At the r²SCAN level, Cu7SrO12 (1 1 0) (Im-3) shows a surface energy of 1.04 J/m². According to r²SCAN, the (21-30) surface of Zr3Re2Si3C (P63/mcm) has a surface energy of 1.90 J/m². At the r²SCAN level, Y7LaN8 (1 0 0) (Fm-3m) shows a surface energy of 1.00 J/m². At the GGA-PBEsol level, SnNb3Ti5O (1 1 0) (C2221) shows a surface energy of 2.10 J/m². At the r2SCAN+rVV10 level, AlHg2CuTe4 (1 1 0) (Pmn21) shows a surface energy of 0.27 J/m². At the r²SCAN level, barium oxide (3 3 1) (F-43m) (remark: may be polar) shows a surface energy of 0.69 J/m². At the r2SCAN+rVV10 level, InZnAsTe (0 1 0) (Cc) shows a surface energy of 0.54 J/m². According to r²SCAN, Al3BN4 (1 0 3) (I-42m) has a surface energy of 2.42 J/m². At the r2SCAN+rVV10 level, the (103) surface of BaLa24As23 (I4/mmm) shows a surface energy of 0.87 J/m². At the r²SCAN level, Pa2Pb2O7 (1 1 1) (Fd-3m) shows a surface energy of 0.59 J/m². At the r²SCAN level, Th2La3Ge3 (10-12) (P63/mcm) shows a surface energy of 0.96 J/m². At the r²SCAN level, nickel(II) sulfide (1 0 0) (P42/m) (spin-paired calculation) shows a surface energy of 0.94 J/m². According to r²SCAN, Co4Mn3Si (1 1 6) (I4/mmm) has a surface energy of 2.47 J/m². At the r²SCAN level, IrNiP6 (0 0 1) (C2/m) shows a surface energy of 1.07 J/m². At the r²SCAN level, HfMgGe3O9 (2 0 -1) (P-1) shows a surface energy of 1.26 J/m². According to r²SCAN, SnPdTe (11-20) (R3) has a surface energy of 0.74 J/m². According to r2SCAN+rVV10, MgCaTe2 (10-17) (R-3m) has a surface energy of 0.53 J/m². According to r²SCAN, Sc2La2Sr2O7S (1 1 0) (Cmmm) has a surface energy of 0.90 J/m². At the r2SCAN+rVV10 level, GeSi3C4 (1 1 0) (I-42m) shows a surface energy of 3.32 J/m². At the r²SCAN level, Nb9O25P (1 0 -1) (C2) shows a surface energy of 0.98 J/m². According to r2SCAN+rVV10, the (0001) surface of Sn3Te4 (R-3m) has a surface energy of 0.17 J/m². At the r²SCAN level, Zn2Hf2GeSi (0 0 1) (Pmn21) shows a surface energy of 1.50 J/m². According to r²SCAN, the (312) surface of CoSn2 (I4/mcm) has a surface energy of 0.79 J/m². At the r²SCAN level, the (11-20) surface of LiFeIr3Al (P-6) shows a surface energy of 1.91 J/m². According to r²SCAN, Ir2Rh5Ta4Hf2Sb7 (1 1 -2) (C2) (remark: may be polar) has a surface energy of 1.78 J/m². According to r²SCAN, the (112) surface of BeSiN2 (P-4m2) has a surface energy of 2.71 J/m². According to r²SCAN, B4AsP3 (0 1 0) (Pmn21) has a surface energy of 1.44 J/m². At the r²SCAN level, the (2 1 0) facet of argutite (germanium dioxide) shows a surface energy of 1.42 J/m². At the r2SCAN+rVV10 level, Ga3Be2Cu3Te8 (1 0 1) (P-4) shows a surface energy of 0.62 J/m². At the r²SCAN level, MoW7 (10-14) (R-3m) shows a surface energy of 3.65 J/m². At the r²SCAN level, ZnBe2Na3P3 (30-32) (P-62m) shows a surface energy of 0.72 J/m². At the r²SCAN level, IrSr3O6 (01-12) (R-3c) shows a surface energy of 0.85 J/m².